First-principles data

Calculations on Y6MnGa2 (space group P-62m) with DFT-r2SCAN yield an A^U of 0.71.
Calculations on tetragonal Zr₂Ni₂Pd₂InAl (space group P-4m2, No. 115) with DFT-r2SCAN yield an A^U of 0.29.
Calculations on Mn4ZnGa3 (space group Pmmm) with DFT-r2SCAN yield an A^U of 1.2.
With DFT-r2SCAN, we obtain for cubic ordered Hf₀.₅Ti₀.₅Ni₂ (space group F-43m, No. 216) an A^U of 0.03.
With DFT-r2SCAN, we obtain for tetragonal FeCu₄ZnAl₂ (space group P4/mmm, No. 123) an A^U of 6.3.
With DFT-r2SCAN, we obtain for orthorhombic Pd₅Zn (space group Cmmm, No. 65) an A^U of 1.5.
With DFT-r2SCAN, we obtain for Sc5Sn2As (space group I4/mcm) an A^U of 2.1.
With DFT-r2SCAN, we obtain for tetragonal Hf₄NiZn₃ (space group P4/mmm, No. 123) an A^U of 1.0.
Calculations on trigonal BaSrPd₂In₂ (space group P-3m1, No. 164) with DFT-r2SCAN yield an A^U of 5.6.
Calculations on tetragonal LaNi₃Si (space group P4mm, No. 99) with DFT-r2SCAN yield an A^U of 0.57.
With r2SCAN+rVV10, we obtain for Ag2SnGeTe4 (space group Fmm2) an A^U of 1.9.
Calculations on tetragonal Ti₃MoCo₂ (space group P4/mmm, No. 123) with DFT-r2SCAN yield an A^U of 0.32.
With DFT-r2SCAN, we obtain for TiNi2Si2 (space group I4/mmm) an A^U of 0.44.
With DFT-r2SCAN, we obtain for monoclinic SrAu₃Sn₂ (space group C2/m, No. 12) an A^U of 1.6.
With DFT-r2SCAN, we obtain for tetragonal InIrO₄ (space group I4₁md, No. 109) an A^U of 6.4.
With DFT-r2SCAN, we obtain for CaAu2InAl (space group P4/nmm) an A^U of 0.67.
With DFT-r2SCAN, we obtain for monoclinic Ti₄TaMo (space group C2/m, No. 12) an A^U of 0.07.
Calculations on tetragonal LaNiPdSn₂ (space group P4/nmm, No. 129) with DFT-r2SCAN yield an A^U of 0.57.
With r2SCAN+rVV10, we obtain for trigonal Nb₂CSe₂ (space group P-3m1, No. 164) an A^U of 4.4.
With DFT-r2SCAN, we obtain for cubic CrMnRhSi (space group F-43m, No. 216) an A^U of 1.1.
Calculations on Ti3NiIr2Zn2Al (space group Amm2) with DFT-r2SCAN yield an A^U of 0.02.
With DFT-r2SCAN, we obtain for orthorhombic La₂MnRh₂ (space group Immm, No. 71) an A^U of 2.5.
Calculations on CaGeP (space group P4/nmm) with DFT-r2SCAN yield an A^U of 2.5.
Calculations on orthorhombic Y₆RhS₄ (space group Cmcm, No. 63) with DFT-r2SCAN yield an A^U of 0.30.
With DFT-r2SCAN, we obtain for LaRuAsF (space group P4/nmm) an A^U of 0.68.
With DFT-r2SCAN, we obtain for orthorhombic Ta₃O₈ (space group Pmma, No. 51) an A^U of 2.0.
With DFT-r2SCAN, we obtain for Ti3Ge (space group Cmcm) an A^U of 0.48.
With r2SCAN+rVV10, we obtain for trigonal CuTaNbS₄ (space group P3m1, No. 156) an A^U of 4.2.
With DFT-r2SCAN, we obtain for orthorhombic Sc₃Fe₄P₄ (space group Immm, No. 71) an A^U of 1.7.
With DFT-r2SCAN, we obtain for V5W2Mo (space group I4/mmm) an A^U of 1.7.
Calculations on trigonal Hf₂Ti₃N₄ (space group P-3m1, No. 164) with DFT-r2SCAN yield an A^U of 0.23.
Calculations on trigonal Ta₂CSe₂ (space group P-3m1, No. 164) with r2SCAN+rVV10 yield an A^U of 4.8.